Calculated properties

crystal & space group & case & method & remark & result \\
\hline
hexagonal Co2PdNi & No. 187 & (11-20)-oriented surface, d_slab = 3.8 Å & PBEsol & - & E_vac − EF 4.71 eV \\
monoclinic FrNa2Li2CuP2 & No. 12 & - & r2SCAN & - & volume per atom 25.2 A^3/atom \\
monoclinic ordered Cd0.75Mg0.25S & No. 8 & - & PBE0 & - & computed energy band gap 3.18 eV \\
tetragonal Ti2RuAu & No. 123 & hafnium-on-titanium substitution, 1 of 16 replaced & r2SCAN & - & DOS within ~0.4 eV of EF 0.843 states/eV per atom \\
Cs4MgP2 & R-3m & - & WC & - & hole effective mass mh* harmonically averaged over directions 1.475 mₑ \\
trigonal Zr7TaC4 & No. 156 & - & PBEsol & - & volume per atom 16.3 A^3/atom \\
Ti4AuAsN2 & P-6m2 & (11-20) surface, 7.7 Å film & r2SCAN & - & E_vac − EF 3.71 eV \\
triclinic Li2AlGaSeTe3 & No. 1 & - & MACE-MPA-0+D3(BJ) (machine-learned potential) & - & transverse sound velocity vt of the polycrystalline aggregate 1.784 km s⁻¹; Debye temperature from elastic constants 198.2 K \\
rhombohedral Ag2ZrCl6 & No. 148 & - & PBEsol & - & volume per atom 24.4 A^3/atom \\
tetragonal Sn3HgMg4S6Te2 & No. 107 & - & PBEsol & - & ΔHf -0.74 eV per atom \\
hexagonal CaVB4 & No. 191 & (11-20)-oriented surface, d_slab = 7.6 Å & r2SCAN & - & surface energy σ 2.14 J m-2 \\
AcScO3 & Imma & Zr substituting for Ac, 1 in 8 & OFR2 & doubtful: differences from other cells or methods may come from unequal k-meshes, smearings or other settings & highest spin moment of any atom 0.652 μ_B \\
Ga2SiTe & I-42d & - & HSE06 & - & lattice constant a 5.916 Å; cell parameter along the c axis 11.85 Å; calculated density 4.727 g/cm3; mean nearest-neighbour distance 2.490 Å; average distance from Te to its 4 nearest neighbors 2.743 Å \\
monoclinic BiSb2As5Te6 & No. 6 & - & SCAN+rVV10 & doubtful: it relaxed to a cell whose proportions differ from the given one's by over 8% & ΔHf 0.01 eV per atom \\
Th2NBiS & I-4m2 & - & PBEsol & - & volume per atom 24.4 A^3/atom \\
rhombohedral Te2Se & No. 160 & freestanding sheet, layer count 2 & TASK & doubtful & E_vac − E_CBM 5.11 eV \\
MoGe2 & Pnma & - & TPSS & - & DOS within ~0.4 eV of EF 0.158 states/eV per atom \\
monoclinic Ba2SnTe3 & No. 15 & - & PBEsol & doubtful & hole effective mass mh* harmonically averaged over directions 0.969 mₑ \\
LiAgCl2 & I-42d & neutral Li-on-Ag antisite, 32-atom cell & MS1 & - & computed max. energy gap near EF 3.189 eV; computed energy gap between occupied and unoccupied states 3.189 eV \\
orthorhombic Sc2HfNiCu2Al3 & No. 38 & (0 1 0)-oriented surface, d_slab = 6.0 Å & HSE06 & - & computed energy band gap 0.00 eV \\
tetragonal ordered Zr0.8Ti0.2N & No. 87 & neutral nitrogen interstitial, 30-atom supercell & r2SCAN & - & maximum host-atom displacement 0.671 Å \\
cubic inverse perovskite Ca3SiO & - & antimony-on-silicon substitution, 1 of 7 replaced & r2SCAN & - & lattice constant a 4.707 Å; average bond length at the dopant site (12 nearest neighbors) 3.394 Å; atomic volume change ΔΩ/Ω0 0.698 % \\
orthorhombic ZrCoGe & No. 62 & (0 1 0)-oriented surface, d_slab = 3.9 Å & PBEsol & - & computed energy band gap 0.00 eV \\
trigonal potassium chromium disulfide (KCrS2) & No. 164 & (11-20)-oriented surface, d_slab = 7.2 Å & mBEEF & - & E_vac − E_CBM 3.15 eV \\
rhombohedral La2FePdO6 & No. 148 & (11-20)-oriented surface, d_slab = 8.5 Å & HSE06 & not the ground state & net magnetic moment μ 0.40 Bohr magnetons per atom \\
monoclinic In5AlAs6 & No. 6 & neutral vacant arsenic site (site 3 of 6), 24-atom supercell, elemental reference states & r²SCAN+D3(BJ)-ATM & doubtful: it includes the strain energy of another functional's geometry & formation enthalpy 2.85 eV \\
TiPtPdAu & I-4m2 & - & EAM (force field) & - & volume per atom 16.1 A^3/atom \\
tetragonal Y2Pd2In & No. 127 & lithium-on-palladium substitution, 1 of 12 replaced & HSE06 & - & DOS within ~0.4 eV of EF 0.448 states/eV per atom \\
tetragonal YV2Pd9 & No. 123 & neutral yttrium-on-vanadium antisite, 24-atom supercell & r2SCAN & doubtful & spin polarization P close to the Fermi level 38.35 %; net magnetic moment of the simulation cell (spin only) 2.972 μ_B \\
rhombohedral GaSnTe & No. 166 & freestanding sheet, layer count 2 & vdW-DF-cx & - & computed energy band gap 0.00 eV \\
orthorhombic TiMo & No. 59 & (0 0 1)-oriented surface, d_slab = 8.9 Å & PBEsol & - & DOS within ~0.2 eV of EF 1.584 states/eV per atom \\
tetragonal RhBi4 & No. 125 & - & MACE-MPA-0 (machine-learned potential) & without LO-TO splitting & highest phonon wavenumber at q = 0 (without LO–TO splitting) 117 cm-1 \\